First-principles data

1. the reaction SiI* → I* + Si* on Si-terminated Mo5Si3(110): rev-vdW-DF2 (remark: an earlier saddle may be higher) transition-state Si–I bond length for the bond being broken 3.99 Å, abs(ν_imag) at the TS, rigid slab 57 cm⁻¹, Q_ads^TS (Bader, net) -0.28 e, ZPE correction to the forward barrier -0.02 eV
2. breakup of surface-bound SiBr₂I into an adsorbed SiBr₂ fragment and one iodine adatom on the scandium/silicon-terminated (010) face of ScSi (c the shortest axis, b the longest): rev-vdW-DF2 (remark: the saddle is mainly another motion than the bond's breaking; further bonds break past the saddle) transition-state Si–I bond length for the bond being broken 3.26 Å, abs(ν_imag) at the TS, rigid slab 45 cm⁻¹, Q_ads^TS (Bader, net) -1.39 e, ZPE correction to the forward barrier -0.01 eV